La₅SnSi₂ in #140 by DFT (r2SCAN) -> formation energy -0.7 eV per atom
TlCuAmSe₃ in #63 by r2SCAN+rVV10 -> formation energy -1.0 eV per atom
Y₃CSb in #63 by DFT (r2SCAN) -> formation energy -0.8 eV per atom
Cu2FeO4 in Pm by r2SCAN+U -> formation energy -1.0 eV per atom
C₁₂H₉BBr₆MoN₄O₂ in #2 by r2SCAN+rVV10 -> formation energy -0.1 eV per atom
NbCoRuIr in #47 by DFT (r2SCAN) -> formation energy -0.3 eV per atom
NpPuO₄ in #166 by DFT (r2SCAN) -> formation energy -3.6 eV per atom
Fr₃PaF₈ in #139 by DFT (r2SCAN) -> formation energy -3.6 eV per atom
Hf₃InB in #221 by DFT (r2SCAN) -> formation energy -0.4 eV per atom
C₈H₁₆CuN₂O₅ in #59 by r2SCAN+rVV10 -> formation energy -0.4 eV per atom
BaLaCoTaO₆ in #8 by r2SCAN+U -> formation energy -3.1 eV per atom
Ca₂Pt₄CuP₃ in #115 by DFT (r2SCAN) -> formation energy -0.9 eV per atom
YRhGe in #189 by DFT (r2SCAN) -> formation energy -1.0 eV per atom
Na₄Sc₃UTe₈ in #166 by r2SCAN+rVV10 -> formation energy -1.3 eV per atom
Ni₂AuGe₄ in #166 by DFT (r2SCAN) -> formation energy -0.1 eV per atom
Zr₃NiPd₃As₄ in #6 by DFT (r2SCAN) -> formation energy -0.9 eV per atom
Cs₂TiI₄ in #69 by r2SCAN+U+rVV10 -> formation energy -1.5 eV per atom
Ba₆UO₈ in #225 by r2SCAN+U -> formation energy -3.0 eV per atom
Ca₂LaIn₃ in #65 by DFT (r2SCAN) -> formation energy -0.6 eV per atom
Hf₂Co₂Sn in #127 by DFT (r2SCAN) -> formation energy -0.4 eV per atom
Ba2RhH5 in I4mm by DFT (r2SCAN) -> formation energy -0.6 eV per atom
CaMo2O4 in Cmcm by r2SCAN+U -> formation energy -2.4 eV per atom
Mg₃In₄Ga in #12 by DFT (r2SCAN) -> formation energy 0.0 eV per atom
MnRh₁₄Zn in #38 by DFT (r2SCAN) -> formation energy -0.1 eV per atom
Nb5B2Sb in I4/mcm by DFT (r2SCAN) -> formation energy -0.6 eV per atom
LiScIn₂Cl₆ in #225 by r2SCAN+rVV10 -> formation energy -1.8 eV per atom
full-Heusler LiRh₂Si by DFT (r2SCAN) -> formation energy -0.9 eV per atom
CsPbF₅ in #74 by DFT (r2SCAN) -> formation energy -2.4 eV per atom
YNiP in #187 by DFT (r2SCAN) -> formation energy -1.3 eV per atom
TaMo₂Te₆ in #12 by r2SCAN+rVV10 -> formation energy -0.3 eV per atom
Li₂Cd₂TeO₆ in #12 by DFT (r2SCAN) -> formation energy -1.5 eV per atom
CaCu5-type GdCo₅ by DFT (r2SCAN) -> formation energy -0.1 eV per atom